Relaxed structures from a DFT study of Al on Si's site near the interface of SiO2 on the polar faces of Al0.25Ga0.75N

They can include metastable forms and reference structures, such as a clean host or a free molecule. Learned potentials proposed many of the starting structures, and made any amorphous part.

A periodic cell (Al21Ga59H6N75O73Si32, charge +1), relaxed in r2SCAN:
266
Lattice="11.4786 0 0 -0.4415 11.4701 0 0.8757 -0.6175 24.9292" pbc="T T T"
N 8.556 7.194 0.46
N 9.455 4.126 0.66
N 6.288 4.903 0.728
N 3.31 5.723 0.699
N 0.188 6.405 0.72
N 5.511 7.937 0.703
N 4.676 11.089 0.682
N 1.979 0.377 0.779
N 1.093 3.364 0.817
N 2.336 8.744 0.823
N 10.841 9.555 0.828
N 10.457 1.087 0.882
N 7.289 1.892 0.861
N 7.822 10.305 0.86
N 4.206 2.669 0.987
Ga 8.085 5.394 1.239
Ga 10.34 7.717 1.252
Ga 4.194 9.304 1.316
Ga 6.853 0.091 1.408
Ga 3.787 0.835 1.411
Al 0.678 1.598 1.42
Ga 9.088 2.346 1.385
Ga 2.857 3.944 1.429
Ga 11.179 4.627 1.388
Al 5.061 6.165 1.384
Ga 1.949 6.945 1.416
Ga 7.292 8.502 1.362
Al 1.107 10.075 1.358
Al 9.54 10.829 1.428
Ga 5.979 3.168 1.494
N 8.086 5.441 3.227
N 10.326 7.71 3.215
N 6.826 0.081 3.338
N 3.766 0.846 3.346
N 0.684 1.627 3.291
N 9.032 2.384 3.328
N 11.215 4.669 3.298
N 5.041 6.211 3.28
N 7.209 8.472 3.288
N 4.158 9.216 3.278
N 1.141 9.995 3.253
N 9.492 10.78 3.301
N 5.965 3.202 3.408
N 2.855 3.988 3.359
N 1.998 6.969 3.355
Ga 1.987 0.328 3.938
Ga 10.381 1.11 3.935
Ga 9.427 4.186 3.937
Al 6.368 4.97 3.929
Ga 0.188 6.458 3.936
Ga 8.566 7.206 3.919
Al 5.472 7.972 3.91
Al 2.417 8.749 3.93
Ga 10.822 9.497 3.899
Ga 7.266 1.873 3.986
Ga 4.179 2.655 3.972
Ga 1.083 3.41 3.962
Al 3.309 5.723 3.961
Ga 7.716 10.269 3.951
Ga 4.625 11.017 3.973
N 6.367 4.972 5.82
N 3.277 5.744 5.845
N 5.454 8.017 5.806
N 2.44 8.734 5.841
N 10.811 9.504 5.833
N 1.971 0.341 5.862
N 10.362 1.107 5.865
N 7.233 1.837 5.914
N 4.156 2.65 5.902
N 1.031 3.436 5.885
N 9.479 4.205 5.875
N 0.213 6.44 5.883
N 8.566 7.237 5.862
N 7.666 10.304 5.895
N 4.638 11.004 5.918
Al 6.807 0.086 6.511
Ga 3.737 0.841 6.512
Ga 0.649 1.621 6.511
Ga 9.023 2.39 6.478
Ga 5.94 3.188 6.511
Ga 2.815 3.951 6.489
Al 11.216 4.685 6.482
Ga 8.118 5.455 6.54
Ga 5.054 6.238 6.539
Al 1.964 6.974 6.451
Ga 10.338 7.74 6.499
Ga 7.217 8.499 6.525
Al 4.179 9.248 6.485
Ga 1.091 10.028 6.494
Ga 9.473 10.779 6.478
N 1.957 6.957 8.342
N 6.792 0.108 8.399
N 0.678 1.58 8.444
N 9.012 2.384 8.391
N 2.833 3.918 8.414
N 11.211 4.664 8.36
N 10.311 7.772 8.434
N 4.21 9.23 8.388
N 1.097 10.096 8.447
N 9.476 10.769 8.405
N 3.7 0.887 8.455
N 5.895 3.231 8.458
N 8.065 5.441 8.486
N 5.091 6.245 8.52
N 7.167 8.478 8.48
Ga 2.409 8.756 8.942
Ga 10.339 1.102 9.009
Ga 7.239 1.911 9.041
Al 4.144 2.678 8.961
Ga 9.446 4.164 9.05
Ga 0.149 6.46 8.975
Ga 7.694 10.282 9.022
Ga 4.588 11.043 9.049
Al 1.986 0.37 9.085
Ga 1.056 3.393 9.077
Ga 3.301 5.686 9.06
Ga 8.549 7.237 9.129
Ga 10.811 9.539 9.115
Al 6.347 4.954 9.164
Al 5.452 8.008 9.176
N 4.103 2.737 10.789
N 10.322 1.122 10.907
N 0.177 6.49 10.895
N 2.385 8.686 10.865
N 7.721 10.292 10.931
N 2.011 0.396 11.029
N 7.274 1.921 10.984
N 1.008 3.317 11.018
N 9.451 4.109 10.957
N 3.225 5.727 11.038
N 4.546 11.027 11.031
N 6.326 4.943 11.124
N 8.564 7.241 11.062
N 10.853 9.582 11.106
Al 1.897 6.958 11.216
N 5.365 8.083 11.159
Ga 6.813 0.115 11.516
Ga 3.826 1.014 11.534
Al 0.57 1.544 11.6
Al 9.037 2.373 11.579
Ga 5.838 3.09 11.588
Ga 11.212 4.68 11.566
Ga 1.205 10.052 11.623
Ga 9.456 10.834 11.575
Ga 2.771 3.899 11.673
Ga 8.174 5.412 11.686
Ga 7.243 8.537 11.689
Al 3.962 9.338 11.667
Ga 4.985 6.229 11.841
Ga 10.354 7.743 11.775
O 5.081 1.985 13.023
O 2.616 9.742 13.102
O 11.72 0.968 13.217
H 2.825 3.804 13.189
O 6.941 -0.088 13.28
O 9.306 2.137 13.271
O 11.355 5.175 13.3
H 10.555 7.865 13.288
O 8.657 5.259 13.41
O 7.567 8.897 13.451
O 4.93 6.133 13.673
O 9.093 11.04 13.733
Si 10.294 1.089 13.984
Si 7.512 10.393 14.023
Si 10.045 5.262 14.226
Si 5.182 2.305 14.631
O 3.185 7.737 14.732
Si 2.918 9.321 14.697
O 6.321 3.478 14.775
O 4.315 10.101 14.865
Si 4.069 6.392 15.015
O 3.686 2.7 15.102
O 2.947 5.228 15.239
O 10.026 6.58 15.208
O 10.119 4.023 15.253
O 5.643 1.053 15.519
O 10.589 1.468 15.524
O 6.893 10.446 15.522
O 1.112 3.239 15.686
Si 2.654 3.734 15.797
O 1.74 9.649 15.762
Si 5.36 10.944 15.774
O 7.673 5.625 15.919
Si 11.027 2.967 16.033
Si 7.058 4.108 16.089
Si 8.862 6.707 16.306
O 4.944 6.577 16.41
O 8.517 8.297 16.524
O 10.707 9.828 16.549
O 8.086 3.043 16.747
Si 0.739 9.447 17.047
O 5.866 4.27 17.181
Si 9.309 9.478 17.319
O 4.884 10.623 17.266
O 2.985 3.729 17.358
O 10.578 3.082 17.599
O 0.662 7.896 17.603
O 8.396 10.783 17.64
Si 5.475 5.74 17.734
O 9.362 6.235 17.778
Si 9.017 2.993 18.086
O 1.221 10.482 18.227
O 6.804 6.266 18.575
Si 2.956 4.592 18.701
O 1.624 5.531 18.724
Si 5.239 -0.272 18.761
O 4.356 1.096 18.83
O 4.262 5.561 18.786
O 9.785 9.011 18.809
O 8.831 1.622 18.898
Si 1.186 7.08 18.926
Si 8.314 0.105 18.974
Si 8.338 5.793 18.952
O 8.523 4.186 19.085
O 6.735 0.11 19.191
O 2.53 7.903 19.247
O 4.206 9.978 19.637
Si 1.551 -0.479 19.787
O 3.029 3.425 19.815
Si 3.515 1.887 19.984
O 2.157 0.987 20.102
O 11.472 -0.495 20.209
O 11.554 7.012 20.162
Si 9.816 9.917 20.162
O 8.87 6.489 20.323
Si 3.112 8.982 20.29
O 8.479 10.8 20.271
O 1.856 9.919 20.74
Si 10.168 7.195 20.982
O 4.525 2.004 21.25
O 9.925 8.767 21.287
O 3.64 8.109 21.501
O 5.755 -0.139 22.149
Si 5.29 1.355 22.501
O 10.184 6.596 22.564
Al 3.868 8.416 23.134
O 6.585 2.02 23.25
O 11.518 4.18 23.196
O 2.802 4.983 23.163
O 1.637 0.336 23.317
O 5.322 4.157 23.277
O 5.734 8.722 23.338
O 10.334 1.819 23.393
O 8.853 4.067 23.367
O 7.445 6.214 23.36
O 4.852 6.627 23.487
O 3.371 10.055 23.516
O 4.075 1.172 23.647
O 8.44 8.31 23.577
O 10.291 10.221 23.611
Ga 5.917 10.559 23.637
O 7.707 10.879 23.593
Ga 7.057 3.759 23.7
Si 8.999 6.76 23.659
Ga 11.398 0.434 23.826
Si 10.249 3.368 23.777
Si 4.241 5.146 23.837
Ga 1.21 5.329 23.826
Si 3.053 -0.08 23.919
Si 6.305 7.291 23.877
Si 8.806 9.833 24.02
O 2.752 7.733 24.381
H 2.017 2.714 24.723
H 11.671 9.029 24.736
H 8.114 1.236 24.765
H 5.082 2.042 24.897

A periodic cell (Al21Ga59H6N75O73Si32, charge +1), relaxed in r2SCAN:
266
Lattice="11.4786 0 0 -0.4415 11.4701 0 0.8757 -0.6175 24.9292" pbc="T T T"
N 8.516 7.169 0.467
N 9.44 4.124 0.685
N 5.442 7.905 0.737
N 4.646 11.043 0.676
N 1.08 3.337 0.842
N 6.274 4.876 0.766
N 3.322 5.673 0.79
N 0.194 6.4 0.755
N 10.82 9.535 0.838
N 1.933 0.333 0.852
N 10.43 1.09 0.901
N 7.268 1.881 0.873
N 7.799 10.296 0.865
N 4.185 2.648 1.008
N 2.375 8.742 0.998
Ga 8.072 5.386 1.248
Ga 10.33 7.687 1.236
Ga 11.188 4.642 1.347
Ga 7.257 8.485 1.331
Ga 6.826 0.072 1.387
Ga 3.766 0.807 1.39
Al 0.652 1.59 1.436
Ga 9.069 2.351 1.389
Al 5.054 6.14 1.427
Ga 1.931 6.94 1.405
Ga 4.166 9.286 1.362
Al 1.094 10.023 1.376
Al 9.523 10.817 1.41
Ga 5.96 3.147 1.517
Ga 2.827 3.912 1.465
N 8.072 5.427 3.247
N 10.306 7.699 3.228
N 6.811 0.073 3.335
N 3.752 0.829 3.348
N 0.667 1.615 3.313
N 9.017 2.375 3.341
N 11.205 4.657 3.298
N 5.039 6.195 3.321
N 7.195 8.459 3.281
N 4.168 9.211 3.347
N 1.114 9.977 3.298
N 9.477 10.769 3.299
N 5.951 3.184 3.433
N 2.843 3.965 3.396
N 1.991 6.958 3.379
Ga 1.974 0.318 3.933
Ga 10.363 1.095 3.928
Ga 9.422 4.178 3.927
Al 6.361 4.952 3.942
Ga 0.169 6.445 3.919
Ga 8.549 7.197 3.909
Al 5.475 7.956 3.926
Al 2.411 8.739 3.924
Ga 10.793 9.479 3.897
Ga 7.699 10.254 3.93
Ga 7.256 1.857 3.984
Ga 4.165 2.632 3.978
Ga 1.062 3.402 3.963
Al 3.304 5.705 3.966
Ga 4.62 11.016 3.98
N 6.36 4.957 5.837
N 5.452 8.005 5.827
N 10.798 9.495 5.844
N 1.963 0.329 5.871
N 10.351 1.094 5.87
N 7.226 1.824 5.921
N 4.147 2.635 5.916
N 1.02 3.425 5.897
N 9.472 4.196 5.88
N 3.267 5.734 5.859
N 0.206 6.431 5.888
N 8.556 7.228 5.867
N 2.432 8.722 5.855
N 7.656 10.293 5.892
N 4.631 10.998 5.934
Al 1.955 6.965 6.447
Al 6.802 0.075 6.508
Ga 3.728 0.829 6.511
Ga 0.637 1.609 6.502
Ga 9.015 2.38 6.469
Ga 5.933 3.172 6.507
Ga 2.806 3.937 6.48
Al 11.208 4.675 6.474
Ga 8.113 5.444 6.532
Ga 5.047 6.226 6.537
Ga 10.328 7.727 6.487
Ga 7.213 8.492 6.522
Al 4.172 9.238 6.482
Ga 1.082 10.014 6.487
Ga 9.46 10.769 6.47
N 1.951 6.951 8.349
N 6.79 0.098 8.401
N 0.671 1.572 8.445
N 9.007 2.376 8.389
N 2.828 3.911 8.414
N 11.206 4.66 8.361
N 10.304 7.765 8.435
N 4.204 9.223 8.392
N 9.47 10.76 8.408
N 3.695 0.879 8.461
N 5.891 3.221 8.46
N 8.061 5.434 8.487
N 5.085 6.238 8.524
N 7.163 8.471 8.486
N 1.09 10.087 8.451
Al 4.14 2.67 8.949
Ga 2.405 8.752 8.94
Ga 10.333 1.094 9.001
Ga 7.235 1.903 9.033
Ga 9.44 4.156 9.037
Ga 0.144 6.454 8.962
Ga 7.689 10.274 9.019
Ga 4.584 11.035 9.044
Al 1.979 0.363 9.079
Ga 1.053 3.384 9.06
Ga 3.297 5.678 9.05
Ga 8.542 7.229 9.116
Ga 10.806 9.533 9.106
Al 6.342 4.945 9.151
Al 5.446 8.001 9.172
N 4.092 2.737 10.783
N 10.318 1.117 10.903
N 9.451 4.102 10.949
N 0.17 6.492 10.889
N 2.382 8.683 10.869
N 7.718 10.287 10.931
N 2.006 0.394 11.024
N 7.272 1.917 10.979
N 1.001 3.314 11.01
N 3.22 5.721 11.035
N 4.545 11.026 11.029
N 6.325 4.938 11.113
N 8.56 7.24 11.059
N 10.851 9.579 11.112
Al 1.895 6.957 11.208
N 5.362 8.08 11.162
Ga 6.809 0.112 11.511
Ga 3.82 1.008 11.526
Ga 11.209 4.677 11.55
Al 0.567 1.538 11.591
Al 9.033 2.366 11.575
Ga 5.838 3.086 11.574
Ga 1.207 10.053 11.626
Ga 9.45 10.832 11.577
Ga 2.767 3.897 11.651
Ga 8.167 5.404 11.669
Ga 10.348 7.739 11.75
Ga 7.236 8.537 11.69
Al 3.96 9.34 11.666
Ga 4.984 6.224 11.829
O 5.077 1.988 13.002
O 2.614 9.777 13.096
O 11.723 0.972 13.212
H 2.788 3.795 13.178
O 6.952 -0.086 13.275
O 9.309 2.14 13.266
O 11.37 5.181 13.281
H 10.531 7.863 13.277
O 8.677 5.255 13.386
O 7.577 8.899 13.45
O 4.939 6.085 13.655
O 9.102 11.042 13.729
Si 10.299 1.095 13.981
Si 7.521 10.397 14.023
Si 10.063 5.263 14.209
Si 5.192 2.324 14.605
O 3.206 7.736 14.64
O 6.345 3.484 14.73
Si 2.94 9.323 14.677
O 4.345 10.092 14.837
Si 4.072 6.393 14.983
O 3.7 2.733 15.082
O 10.134 4.03 15.235
O 2.941 5.243 15.235
O 10.042 6.591 15.172
O 5.65 1.069 15.482
O 10.596 1.477 15.518
O 6.903 10.462 15.521
O 1.123 3.243 15.671
Si 5.366 10.962 15.75
Si 2.66 3.747 15.799
O 1.791 9.619 15.774
O 7.686 5.642 15.864
Si 11.04 2.975 16.026
Si 7.07 4.125 16.048
Si 8.873 6.719 16.276
O 4.945 6.61 16.368
O 8.551 8.311 16.493
O 10.769 9.795 16.543
O 8.095 3.065 16.719
O 5.86 4.294 17.118
Si 0.793 9.419 17.066
O 4.863 10.681 17.233
Si 9.361 9.473 17.307
O 2.981 3.73 17.36
O 10.585 3.109 17.583
O 0.73 7.876 17.634
O 8.469 10.797 17.605
Si 5.482 5.764 17.686
O 9.372 6.223 17.734
Si 9.021 3.012 18.065
O 1.276 10.459 18.235
O 6.814 6.289 18.503
Si 2.988 4.596 18.706
O 4.277 5.588 18.743
Si 5.287 -0.275 18.753
O 1.653 5.522 18.765
O 9.813 8.997 18.795
Si 8.373 0.106 18.943
O 4.405 1.081 18.924
O 8.855 1.634 18.865
Si 8.336 5.808 18.913
Si 1.189 7.063 18.989
O 6.794 0.093 19.14
O 8.511 4.2 19.056
O 2.506 7.893 19.386
O 4.305 9.911 19.557
Si 1.597 -0.464 19.782
O 3.126 3.445 19.826
O 2.103 1.051 20.021
Si 3.505 1.882 20.025
O 11.513 6.963 20.163
Si 9.851 9.888 20.161
O 8.538 10.811 20.241
O 11.089 10.915 20.219
O 8.831 6.524 20.269
Si 3.202 9.016 20.313
O 2.012 10.039 20.757
Si 10.131 7.163 20.997
O 9.938 8.745 21.283
O 4.384 1.925 21.385
O 3.807 8.216 21.536
O 5.714 -0.232 22.161
O 10.06 6.507 22.523
Si 5.218 1.238 22.568
Al 3.219 8.082 23.126
O 5.912 8.643 23.24
O 1.619 0.317 23.346
O 6.432 2.033 23.305
O 11.489 4.328 23.288
O 5.419 4.389 23.257
O 1.693 7.278 23.325
O 10.378 1.897 23.371
O 8.822 4.067 23.392
O 2.767 4.61 23.422
O 7.346 6.253 23.413
O 8.127 -0.584 23.616
O 8.58 8.324 23.57
O 10.277 10.289 23.623
Ga 5.922 10.399 23.606
O 4.095 0.892 23.749
Ga 7.046 3.754 23.732
Ga 1.23 5.578 23.698
O 4.515 6.716 23.68
Si 8.928 6.753 23.656
O 3.029 9.731 23.705
Ga 11.379 0.487 23.841
Si 10.265 3.438 23.794
Si 4.18 5.073 23.936
Si 6.122 7.247 23.909
Si 2.954 -0.243 24
Si 8.806 9.841 24.017
H 2.026 2.766 24.749
H 11.69 8.97 24.741
H 8.091 1.223 24.778
H 5.106 2.035 24.92

A periodic cell (Al21Ga59H6N75O73Si32, charge -1), relaxed in r2SCAN:
266
Lattice="11.4786 0 0 -0.4415 11.4701 0 0.8757 -0.6175 24.9292" pbc="T T T"
N 8.496 7.153 0.483
N 2.342 8.759 0.618
N 4.616 11.033 0.618
N 9.402 4.127 0.705
N 0.17 6.403 0.738
N 5.424 7.898 0.72
N 6.247 4.872 0.77
N 3.306 5.683 0.761
N 10.766 9.537 0.83
N 1.896 0.417 0.896
N 10.38 1.105 0.942
N 7.227 1.877 0.88
N 1.037 3.367 0.871
N 7.785 10.297 0.851
N 4.144 2.671 0.981
Ga 10.317 7.687 1.216
Al 1.091 10.03 1.209
Ga 3.745 0.822 1.335
Ga 8.039 5.388 1.258
Ga 1.923 7.01 1.319
Ga 7.224 8.485 1.309
Ga 4.081 9.262 1.275
Ga 6.789 0.055 1.353
Ga 9.018 2.36 1.412
Ga 2.789 3.945 1.445
Ga 11.159 4.673 1.352
Al 5.023 6.147 1.405
Al 9.5 10.82 1.426
Al 0.603 1.629 1.468
Ga 5.918 3.147 1.512
N 10.283 7.703 3.216
N 1.104 9.971 3.201
N 6.783 0.069 3.313
N 3.737 0.834 3.314
N 0.63 1.627 3.338
N 11.173 4.665 3.307
N 8.043 5.432 3.255
N 5.015 6.197 3.308
N 1.976 6.977 3.316
N 7.169 8.462 3.267
N 4.129 9.208 3.28
N 9.452 10.772 3.309
N 8.979 2.383 3.362
N 5.918 3.187 3.43
N 2.815 3.974 3.385
Ga 1.951 0.299 3.872
Ga 10.331 1.099 3.928
Ga 9.397 4.189 3.929
Al 6.33 4.957 3.931
Al 3.268 5.726 3.931
Ga 0.167 6.46 3.882
Ga 8.529 7.207 3.893
Al 5.436 7.969 3.886
Al 2.383 8.745 3.879
Ga 10.801 9.485 3.851
Ga 7.672 10.253 3.913
Ga 4.585 11.001 3.935
Ga 7.217 1.851 3.973
Ga 4.129 2.632 3.956
Ga 1.035 3.414 3.957
N 1.945 0.327 5.832
N 6.336 4.958 5.831
N 3.244 5.739 5.836
N 5.427 8.008 5.801
N 2.41 8.726 5.825
N 10.782 9.498 5.815
N 10.325 1.096 5.871
N 7.2 1.823 5.915
N 4.123 2.635 5.902
N 1.001 3.43 5.894
N 9.448 4.199 5.883
N 0.188 6.435 5.868
N 8.532 7.231 5.856
N 7.632 10.294 5.881
N 4.609 10.996 5.907
Al 1.933 6.97 6.421
Ga 9.441 10.764 6.446
Al 6.775 0.072 6.488
Ga 3.705 0.825 6.48
Ga 0.624 1.606 6.472
Ga 8.99 2.382 6.457
Ga 5.907 3.172 6.492
Ga 2.787 3.943 6.462
Al 11.189 4.683 6.458
Ga 8.09 5.45 6.52
Ga 5.021 6.231 6.511
Ga 10.312 7.731 6.458
Ga 7.187 8.492 6.5
Al 4.148 9.24 6.452
Ga 1.063 10.018 6.452
N 11.19 4.657 8.347
N 1.937 6.95 8.331
N 6.771 0.096 8.388
N 3.679 0.875 8.443
N 0.657 1.567 8.423
N 8.987 2.375 8.382
N 2.816 3.908 8.401
N 10.285 7.763 8.412
N 4.187 9.22 8.373
N 1.074 10.084 8.426
N 9.449 10.757 8.39
N 5.874 3.218 8.452
N 8.044 5.434 8.479
N 5.07 6.236 8.511
N 7.143 8.47 8.471
Al 4.124 2.666 8.939
Ga 0.125 6.454 8.94
Ga 2.388 8.75 8.914
Al 1.962 0.358 9.046
Ga 10.318 1.092 8.974
Ga 7.218 1.9 9.022
Ga 1.038 3.381 9.04
Ga 9.424 4.155 9.023
Ga 3.282 5.674 9.032
Ga 7.67 10.271 9.001
Ga 4.569 11.032 9.022
Al 6.329 4.942 9.138
Ga 8.525 7.231 9.106
Ga 10.788 9.527 9.075
Al 5.431 7.999 9.153
N 4.091 2.722 10.778
N 10.308 1.113 10.883
N 9.44 4.097 10.938
N 0.16 6.482 10.867
N 2.369 8.678 10.853
N 7.703 10.284 10.921
N 1.993 0.381 10.999
N 7.264 1.911 10.974
N 0.999 3.303 10.99
N 3.21 5.714 11.023
N 8.546 7.237 11.049
N 4.539 11.017 11.019
N 6.322 4.929 11.103
N 5.351 8.075 11.15
N 10.837 9.571 11.08
Al 1.882 6.946 11.178
Ga 6.802 0.108 11.513
Ga 3.803 0.993 11.487
Ga 11.206 4.668 11.524
Ga 9.443 10.824 11.533
Al 0.557 1.534 11.564
Al 9.027 2.362 11.56
Ga 5.828 3.079 11.574
Ga 1.188 10.042 11.582
Ga 2.756 3.885 11.657
Ga 8.168 5.403 11.662
Ga 10.34 7.734 11.744
Ga 7.228 8.534 11.685
Al 3.949 9.33 11.652
Ga 4.979 6.212 11.803
O 5.09 2.001 13.027
O 2.652 9.759 13.093
O 11.723 0.959 13.187
H 2.805 3.781 13.176
O 6.96 -0.067 13.282
O 9.314 2.129 13.254
O 11.399 5.149 13.262
H 10.55 7.853 13.257
O 8.702 5.266 13.379
O 7.544 8.909 13.453
O 4.977 6.058 13.633
O 9.1 11.035 13.749
Si 10.305 1.083 13.966
Si 7.516 10.406 14.034
Si 10.092 5.252 14.188
Si 5.222 2.315 14.629
O 3.274 7.731 14.626
Si 2.991 9.313 14.671
O 6.392 3.462 14.751
O 4.378 10.1 14.862
Si 4.13 6.384 14.966
O 3.747 2.746 15.139
O 10.162 4.012 15.217
O 2.986 5.255 15.247
O 10.102 6.567 15.171
O 5.657 1.061 15.531
O 10.633 1.47 15.5
O 6.916 10.472 15.546
O 1.162 3.247 15.678
Si 2.695 3.766 15.823
O 1.866 9.59 15.795
Si 5.378 10.955 15.81
O 7.75 5.621 15.879
Si 11.075 2.968 16.01
Si 7.123 4.108 16.057
O 5.03 6.611 16.334
Si 8.946 6.696 16.278
O 8.625 8.291 16.5
O 10.883 9.713 16.595
O 8.136 3.04 16.731
O 5.917 4.296 17.129
Si 0.923 9.421 17.128
Si 9.452 9.432 17.327
O 4.866 10.635 17.29
O 2.985 3.786 17.39
O 10.627 3.09 17.573
O 8.583 10.778 17.604
Si 5.568 5.786 17.664
O 9.456 6.204 17.735
O 0.98 7.934 17.815
Si 9.069 2.995 18.071
O 1.385 10.546 18.217
O 6.902 6.303 18.478
Si 3.098 4.635 18.743
O 4.367 5.649 18.724
Si 5.342 -0.373 18.839
O 9.869 8.952 18.819
Si 8.451 0.072 18.94
O 8.897 1.615 18.868
O 1.787 5.568 18.904
Si 8.414 5.809 18.916
O 4.465 0.984 19.04
O 6.872 0.017 19.115
O 8.57 4.194 19.056
Si 1.331 7.098 19.198
O 4.411 9.809 19.675
Si 1.661 -0.359 19.751
O 3.334 3.473 19.829
O 2.568 7.889 19.836
O 2.081 1.195 19.937
Si 3.559 1.886 20.061
O 11.539 6.913 20.21
Si 9.932 9.863 20.173
O 8.618 10.79 20.242
O 11.158 10.906 20.172
O 8.878 6.535 20.27
Si 3.272 9.128 20.625
O 2.129 10.281 20.779
Si 10.175 7.14 21.047
O 10.024 8.735 21.305
O 4.343 1.89 21.469
O 3.758 8.624 22.034
O 5.79 -0.246 22.095
O 10.062 6.438 22.531
Si 5.237 1.169 22.591
O 5.38 4.26 23.236
O 1.5 7.206 23.173
O 6.136 8.621 23.215
O 11.479 4.233 23.299
O 10.188 1.879 23.411
O 6.434 1.963 23.358
O 8.785 4.091 23.402
O 2.759 4.596 23.416
O 7.37 6.242 23.413
O 1.564 0.83 23.506
Al 2.86 8.215 23.474
Ga 5.976 10.362 23.543
O 4.6 6.635 23.594
O 8.728 8.312 23.564
O 10.316 10.338 23.615
O 7.732 10.884 23.591
O 4.13 0.703 23.745
Ga 7.02 3.721 23.744
Ga 1.195 5.538 23.671
Si 8.941 6.724 23.67
Si 10.209 3.429 23.815
O 2.158 9.82 23.759
Ga 11.302 0.565 23.886
Si 4.189 5.057 23.893
Si 6.118 7.217 23.877
Si 2.751 -0.098 24.043
Si 8.849 9.839 24.005
H 11.613 8.986 24.733
H 8.069 1.233 24.783
H 1.953 2.75 24.774
H 5.097 2.082 24.895
